First-principles data

compound & system & theory & remark & mean nearest-neighbor distance of Be [Å] & displacement of Be from the lattice site [Å] & mean nearest-neighbor distance of the replaced atom in the undoped host [Å] \\
\hline
InAs (space group F-43m) doped with Be to 1.1×10²¹ cm⁻³ (6.25% substitution of In) & neutral dopant in a periodic supercell, lattice parameters fixed at undoped r2SCAN+rVV10 values, -43m site symmetry & r²SCAN & not checked against measurements & 2.338 & 0.00 & 2.634 \\